* C3N2Ta3Ti2 (R3m, No. 160): r²SCAN density 11.10 g/cm3, E_compound − E_competing phases 57 meV per atom, cohesive energy per atom 7.70 eV/atom, Fermi-level density of states 0.36 per eV per atom
* As2Cs2Sn (Ibam, No. 72): r2SCAN+rVV10 density 4.52 g/cm3, E_compound − E_competing phases -42 meV per atom, cohesive energy per atom 2.83 eV/atom
* LaSnZn (P6_3/mmc, No. 194): r²SCAN density 6.77 g/cm3, E_compound − E_competing phases 45 meV per atom, cohesive energy per atom 3.61 eV/atom, Fermi-level density of states 0.65 per eV per atom
* As2Na4O3Si2 (P321, No. 150): GGA-PBE density 2.74 g/cm3, E_compound − E_competing phases 20 meV per atom, cohesive energy per atom 4.04 eV/atom
* Li8ZrO6 (R-3): r²SCAN density 3.04 g/cm3, E_compound − E_competing phases -2 meV per atom, cohesive energy per atom 4.74 eV/atom [measured: density 2.99 g/cm³]
* Cu2NaS4Ta (Ama2, No. 40): GGA-PBE density 3.66 g/cm3, cohesive energy per atom 4.35 eV/atom
* NiAlO3 (R3): r2SCAN+rVV10 density 5.10 g/cm3, E_compound − E_competing phases 13 meV per atom, cohesive energy per atom 5.67 eV/atom
* BaCaLi2N2 (P2_1/m, No. 11): r²SCAN density 3.75 g/cm3, E_compound − E_competing phases 22 meV per atom, cohesive energy per atom 3.44 eV/atom
* Al2C2Zn (R-3m, No. 166): r²SCAN density 3.70 g/cm3, E_compound − E_competing phases 137 meV per atom, cohesive energy per atom 4.79 eV/atom
* MnTe (F-43m): r²SCAN density 4.82 g/cm3, cohesive energy per atom 3.34 eV/atom [measured: MnTe (P63/mmc): cohesive energy 585 kJ/mol (heats of formation); MnTe (hexagonal, P63/mmc): density 6 g/cm³ (298 K)]
* BaRuSi (P4/nmm): r2SCAN+rVV10 density 5.14 g/cm3, cohesive energy per atom 5.19 eV/atom, Fermi-level density of states 0.63 per eV per atom
* LiAg3Mn2O6 (C2/m): GGA-PBE density 6.35 g/cm3, E_compound − E_competing phases -37 meV per atom, cohesive energy per atom 4.21 eV/atom
* FeReTi2 (Fm-3m, No. 225): r²SCAN density 9.90 g/cm3, cohesive energy per atom 5.70 eV/atom, Fermi-level density of states 0.528 per eV per atom
* F5Fe3O2 (P-1, No. 2): r2SCAN+U density 4.34 g/cm3, E_compound − E_competing phases 29 meV per atom
* MnNi2Pt (P4/mmm): r²SCAN density 12.15 g/cm3, E_compound − E_competing phases 22 meV per atom, cohesive energy per atom 4.91 eV/atom, Fermi-level density of states 0.47 per eV per atom
* Sc2MgCo2 (P4/mbm): GGA-PBE density 4.60 g/cm3, E_compound − E_competing phases 90 meV per atom, cohesive energy per atom 4.15 eV/atom, Fermi-level density of states 0.51 per eV per atom